Computed values

With DD-PBE0 on HSE06 geometries, we obtain for Ti on Hf's site next to Zr on Hf's site in HfO2 (Pca21) (charge -2, spin 1, about C1 symmetry, nucleus: O with 1 Zr at 2.03 Å, 1 Hf at 2.04 Å and 1 Ti at 2.15 Å, 2.15 Å from the atom with the most spin) (remark: the electron may be partly the host's own) a ¹⁷O A$_{iso}$ of 3.68 MHz, an axial component of the ¹⁷O hyperfine tensor, (A∥ − A$_{iso}$)/2 of -0.28 MHz and a Voronoi spin population of the atom of 0.033 electrons. Calculations on the fluorine-hafnium pair (F$_{\mathrm{O}}$–Hf$_{\mathrm{Al}}$) in theta-Al$_2$O$_3$ (C2/m, monoclinic) (charge -1, spin 1/2, on the O site with 3 Al at a mean 1.83 Å and the Al site with 6 O at a mean 1.93 Å, about C1 symmetry, nucleus: O with 3 Al at 1.76 to 1.81 Å, 3.26 Å from the atom with the most spin) with PBEsol on HSE06 geometries yield a ¹⁷O A$_{iso}$ of -43.7 MHz, an axial component of the ¹⁷O hyperfine tensor, (A∥ − A$_{iso}$)/2 of -6.82 MHz, an electric quadrupole interaction constant eQV_zz/h of O-17 of 3.23 MHz and a Voronoi spin population of the atom of 0.049 electrons.